First-principles data

Task: estimate the r2SCAN+rVV10 result for bis(tert-butylimido)bis(dimethylamido)molybdenum adsorbed on a full inhibitor layer of (dimethylamino)trimethylsilane (bound by SiMe3(NMe2) → SiC5H14N* + ½ H2; 2.0 per nm²), less one molecule per cell, on bare Mo(110) (1.54 nm² cell) (remark: not checked against measurements).
Answer: adsorption energy for molecular (undissociated) adsorption, negative if favorable -3.26 eV

Q: What does r2SCAN+rVV10 give for tricarbonyl(1,3-cyclohexadiene)ruthenium adsorbed on a full inhibitor layer of (dimethylamino)trimethylsilane (bound by SiMe3(NMe2) → SiC5H14N* + ½ H2; 1.9 per nm²), less one molecule per cell, on bare (0001) face of ruthenium (surface cell area 1.57 nm²) (remark: not checked against measurements; the inhibitors move aside, over an unknown barrier)?
A: The adsorption energy for molecular (undissociated) adsorption, negative if favorable is -4.02 eV.

Task: estimate the rev-vdW-DF2//r2SCAN+rVV10 result for bis(2,4-dimethylpentadienyl)ruthenium adsorbed on a full inhibitor layer of bis(dimethylamino)dimethylsilane (bound by SiMe2(NMe2)2 + H* → SiC4H12N* + C2H7N; 2.1 per nm²), less one molecule per cell, on amorphous SiO2 with 4.1 OH per nm² (1.45 nm² cell) (remark: not checked against measurements; one patch of a glass that a learned potential made; the reference layer relaxed to a lower form; the slab has a lower form).
Answer: adsorption energy for molecular (undissociated) adsorption, negative if favorable -0.71 eV

Q: What does HSE06-D3(BJ)//r2SCAN+rVV10 give for bis(ethylcyclopentadienyl)ruthenium adsorbed on a full inhibitor layer of pivalic acid (bound by tBuCOOH + NH2* → C5H9O2* + NH3; 3.4 per nm²) on a-Si3N4 slab terminated by NH2 (4.3 nm⁻²) and NH (4.3 nm⁻²) (surface cell area 1.16 nm²) (remark: not checked against measurements; one patch of a glass that a learned potential made; the slab has a lower form)?
A: The adsorption energy for molecular (undissociated) adsorption, negative if favorable is -0.64 eV.

Q: What does r2SCAN+rVV10 give for HfCl4 adsorbed on a full inhibitor layer of 3-hexyne (bound by hexyne → C6H9* + ½ H2; 2.8 per nm²), less one molecule per cell, on bare TiN(100) (1.78 nm² cell) (remark: not checked against measurements; its electronic state is in doubt)?
A: The adsorption energy for molecular (undissociated) adsorption, negative if favorable is -2.06 eV.

Task: estimate the rev-vdW-DF2//r2SCAN+rVV10 result for chlorotrimethylsilane adsorbed on bare (110) face of tungsten (surface cell area 1.13 nm²) (remark: this method missed its lab check on desorption).
Answer: adsorption energy for molecular (undissociated) adsorption, negative if favorable -0.66 eV

Task: estimate the r2SCAN+rVV10 result for tetrakis(dimethylamido)hafnium adsorbed on amorphous HfO2 with 6.7×10¹⁴ OH/cm² (surface cell area 1.19 nm²) (remark: not checked against measurements; includes a rearrangement of the surface; one patch of a glass that a learned potential made).
Answer: adsorption energy for molecular (undissociated) adsorption, negative if favorable -2.07 eV

Task: estimate the rev-vdW-DF2//r2SCAN+rVV10 result for tetrakis(dimethylamido)hafnium adsorbed on a full inhibitor layer of butanethiol (bound by BuSH → C4H9S* + ½ H2; 5.6 per nm²), less one molecule per cell, on bare (110) face of copper (surface cell area 1.08 nm²) (remark: not checked against measurements).
Answer: adsorption energy for molecular (undissociated) adsorption, negative if favorable -0.67 eV

Task: estimate the optB88-vdW//r2SCAN+rVV10 result for Mo(CO)6 adsorbed on a full inhibitor layer of 1,2,4-triazole (bound by triazole + OH* → C2H2N3* + H2O; 2.7 per nm²) on amorphous Al2O3 with 7.2×10¹⁴ OH/cm² (surface cell area 1.11 nm²) (remark: not checked against measurements; one patch of a glass that a learned potential made; the slab has a lower form).
Answer: adsorption energy for molecular (undissociated) adsorption, negative if favorable -0.95 eV

Q: What does ωB97M-V//r2SCAN+rVV10 give for dichlorobis(cyclopentadienyl)hafnium adsorbed on a-WO3 with 4.1 OH/nm² (W native oxide model) (surface cell area 1.46 nm²) (remark: not checked against measurements; one patch of a glass that a learned potential made)?
A: The adsorption energy for molecular (undissociated) adsorption, negative if favorable is -1.05 eV.

Q: What does optB88-vdW//r2SCAN+rVV10 give for dicarbonyl(methylcyclopentadienyl)(nitrosyl)molybdenum adsorbed on AlN(0001) with a mixed 3:1 NH2:NH3 termination, one group on every top Al atom (surface cell area 1.00 nm²) (remark: not checked against measurements; the polar slab has an unscreened field)?
A: The adsorption energy for molecular (undissociated) adsorption, negative if favorable is -0.83 eV.

Task: estimate the RPBE//r2SCAN+rVV10 result for trimethoxy(propyl)silane adsorbed on pristine C54-TiSi2(001) (surface cell area 1.57 nm²) (remark: not checked against measurements; a lower, reacted state exists; includes a rearrangement of the surface; the slab has a lower form).
Answer: adsorption energy for molecular (undissociated) adsorption, negative if favorable 0.22 eV

Task: estimate the r2SCAN+rVV10 result for HfCl4 adsorbed on a full inhibitor layer of (dimethylamino)trimethylsilane (bound by SiMe3(NMe2) + H* → SiC3H9* + C2H7N; 3.4 per nm²), less one molecule per cell, on amorphous TiO2 with 4.1×10¹⁴ OH/cm² (surface cell area 1.46 nm²) (remark: not checked against measurements; includes a rearrangement of the surface; one patch of a glass that a learned potential made).
Answer: adsorption energy for molecular (undissociated) adsorption, negative if favorable -1.81 eV

Q: What does r2SCAN+rVV10 give for butanethiol adsorbed on Si(100)-(2×1), with one OH and one H on each dimer, and every OH on the same side of the row (1.18 nm² cell) (remark: not checked against measurements)?
A: The adsorption energy for molecular (undissociated) adsorption, negative if favorable is -0.66 eV.